{"formula": "reactant complex of the gas-phase ligand exchange Rh(C2H4)2(acac) + Al(CH3)3 → Rh(C2H4)2(CH3) + Al(acac)(CH3)2", "case": "singlet; acac: acetylacetonate", "xc": "ωB97M-V//ωB97X-D3(BJ)", "remark": "not checked against measurements", "enthalpy at 298 K with respect to the infinitely separated reactants [kJ mol⁻¹]": -70.0}
{"formula": "loss of one F atom from adsorbed Al(CH3)ClF to the surface, forming Al(CH3)Cl* and F*, on Al-terminated RuAl(100)", "xc": "harmonic transition-state theory on RPBE//rev-vdW-DF2", "200 °C forward rate constant, log10(k/s⁻¹)": 3.9, "300 °C forward rate constant, log10(k/s⁻¹)": 5.6, "400 °C forward rate constant, log10(k/s⁻¹)": 6.7, "log10 kb (s⁻¹ per site, unit coverages) at 300 °C": 9.6, "log10 of the reaction probability per gas-surface collision at 300 °C": -0.1}
{"formula": "F on O's site in a stack of amorphous Al2O3 between TaN(001) electrodes", "case": "2.0 Å from the electrode's outer plane at interface 1, at a site bonded to 2 Al + 1 Ta, 8.0×10¹³ per cm²", "xc": "DFT-HSE06", "remark": "one site in one model", "electrons donated by the defect to the electrode (Bader)": 0.57, "fluorine Bader charge [e]": -0.91}
{"formula": "the reaction cyclo[CH(SiH)CHCHCHCH]* → cyclo[CH(Si)CHCHCHCH]* + H* on Si-terminated MnP-type RhSi(011) (axes b < a < c)", "xc": "optB88-vdW//rev-vdW-DF2", "remark": "the same calculation in rev-vdW-DF2 missed its lab check", "Ea from the adsorbed reactant [eV]": 0.48}
{"formula": "Si(100)-(2×1), with one Cl on each dimer atom", "case": "C atom (in C2H5; bonded to 3 H and C) of reacted AlEt3 (split into C4H10AlCl (with Cl from the slab, with no bond to the surface) and C2H5 (on Si)), coverage 0.85 per nm²", "xc": "r2SCAN on r2SCAN+rVV10 geometries", "remark": "other products may be lower", "initial-state Bader charge of C (no core hole) [e]": 0.01, "final-state partial charge on C from Bader analysis, including the charge of the core hole [e]": -1.11, "ΔN_Bader of the adsorbate (core-hole state minus ground state, overestimates charge transfer)": 0.19}
{"formula": "loss of one N atom from adsorbed CH3N to the surface, forming CH3* and N*, on Al-terminated Al3Ti(110)", "xc": "RPBE//rev-vdW-DF2", "remark": "not checked against measurements", "ΔEr (each adsorbed species calculated separately) [eV]": 0.06}
{"formula": "IGZO", "sg": "P2/m, no. 10", "case": "nitrogen interstitial (N_i), Ga and Zn ordered in rows, charge +2, spin 1/2, about Cs symmetry, nucleus: Ga with 5 O at 1.83 to 2.09 Å, 2.47 Å from the atom with the most spin", "xc": "PBEsol on HSE06 geometries", "∫(ρ↑ − ρ↓) dV over the atom's Voronoi cell [electrons]": 0.000}
{"formula": "rutile cell of 8 TiO2 formula units in which cerium replaces 3 of the titanium atoms", "case": "one quasi-random cell, stress-free, space group C2, the ideal rutile cell's axes a ≤ b", "xc": "DFT (LDA)", "remark": "the same calculation in PBEsol on the r2SCAN+rVV10 structure missed its lab check", "electronic contribution to the permittivity along a": 6.42, "b-axis optical permittivity": 6.42, "high-frequency dielectric constant along c": 7.86}
{"formula": "reaction Ru(CH2CHCH2)2(cod)(g) + 5/3 chd(g) → Ru(s) + 5/3 cyclo[CH2CH2CH2CH2CHCH](g) + 14/3 CH2CCH2(g)", "case": "chd: 1,3-cyclohexadiene, cod: 1,5-cyclooctadiene", "xc": "optB88-vdW//rev-vdW-DF2", "remark": "this method missed its lab check, putting depositions too far uphill", "electronic energy of reaction [eV]": 5.03, "Gibbs free energy of reaction at 200 °C and 1 bar partial pressure of each gas [eV]": 1.09, "Gibbs free energy of reaction at 300 °C and 1 bar partial pressure of each gas [eV]": 0.36, "Gibbs free energy of reaction at 400 °C and 1 bar partial pressure of each gas [eV]": -0.36}
{"formula": "non-crystalline In-Ga oxide of metal composition In:Ga = 3:1", "case": "Ga atom (bonded to 4 O; 2.30 Å from the defect) at interstitial H (charge +1; as a hydroxyl; nearest metals Ga at 2.3 Å, In at 2.6 Å, In at 2.8 Å, In at 3.0 Å and In at 3.0 Å)", "xc": "DFT-r2SCAN", "remark": "not checked against measurements; a learned potential made the glass; without the cell's charged background, about 0.2 eV higher per unit of positive charge; with the core hole its sign may differ", "initial-state Ga 1s core-level binding energy shift relative to the Ga average in the defect-free film [eV]": -0.19, "initial-state ΔBE(Ga 1s) vs. the same atom without the defect [eV]": -0.04}
{"formula": "non-crystalline In-Zn oxide of metal composition In:Zn = 1:3", "case": "18 In atoms, defect-free, quenched sample 2", "xc": "HSE06 on r2SCAN geometries", "remark": "such values missed their lab check, which had only other elements; a learned potential made the glass", "mean absolute C_Q(¹¹⁵In) (all sites) [MHz]": 202, "mean indium-115 quadrupolar coupling magnitude C_Q for the 10 atoms with 5 oxygen nearest neighbours [MHz]": 226, "mean indium-115 quadrupolar coupling magnitude C_Q for the 8 atoms with 6 oxygen nearest neighbours [MHz]": 171}
{"formula": "reaction Sc(Me-amd)Cp2(g) + 4 [Al(CH3)2Cl]2(g) → Al3Sc(s) + AlCp(g) + 4 Al(CH3)Cl2(g) + 17/5 CpH(g) + CH3NCCH2(g) + HCN(g) + 59/5 H2(g)", "case": "Me-amd: N,N'-dimethylacetamidinate", "xc": "r2SCAN+rVV10//rev-vdW-DF2", "remark": "this method missed its lab check, putting depositions too far uphill", "electronic energy of reaction [eV]": 21.52, "Gibbs free energy of reaction at 200 °C and 1 bar partial pressure of each gas [eV]": 8.98, "Gibbs free energy of reaction at 300 °C and 1 bar partial pressure of each gas [eV]": 6.87, "Gibbs free energy of reaction at 400 °C and 1 bar partial pressure of each gas [eV]": 4.77}
{"formula": "gaseous CoF2Cl", "case": "name: chlorodifluorocobalt", "xc": "binary-encounter-Bethe (BEB) theory on Hartree-Fock orbitals with an ωB97M-V threshold", "remark": "not checked against measurements; Hartree-Fock's electronic state may differ from DFT's", "ionization rate constant Kiz for Maxwellian electrons at Te = 2 eV [m³/s]": 4.2e-17, "ionization rate constant Kiz for Maxwellian electrons at Te = 3 eV [m³/s]": 5.4e-16, "ionization rate constant Kiz for Maxwellian electrons at Te = 5 eV [m³/s]": 5.1e-15, "ionization rate constant Kiz for Maxwellian electrons at Te = 10 eV [m³/s]": 3.5e-14}
{"formula": "bare (111)-oriented aluminum surface", "case": "Zn atom (bonded to 2 C, and to 2 Al of the surface) of intact adsorbed ZnEt2, coverage 0.91 per nm²", "xc": "r2SCAN+rVV10", "remark": "at best metastable, as a reacted form is lower", "Zn–C bond length [angstrom]": 2.01, "adsorbate–substrate bond distance d(Zn–Al) [angstrom]": 2.58, "z − z(top heavy atom of the adsorbate-free surface) [angstrom]": 2.2}
{"formula": "the gas-phase dissociation WCp(CO)2 → WCp(CO) + CO", "xc": "PBE0-D3(BJ)//ωB97X-D3(BJ)", "remark": "not checked against measurements; a ground state's spin is unsure", "bond strength (BDE, 0 K) [eV]": 2.62}
{"formula": "the aqueous conversion of [Co(C5H8NO2)(H2O)4]⁺ (octahedral, quartet, ligand bound by 1 amine N and 1 carboxyl O) to [Co(C5H8NO2)(H2O)3]⁺ (trigonal bipyramidal, quartet, ligand bound by 1 amine N and 1 carboxyl O)", "case": "balanced by liquid water; ligand, in any protonation state: L-prolinate", "xc": "ωB97M-V/SMD//B3LYP-D4 with no outer waters", "remark": "not checked against measurements", "ΔG°(25 °C) [kJ mol⁻¹]": 17.4}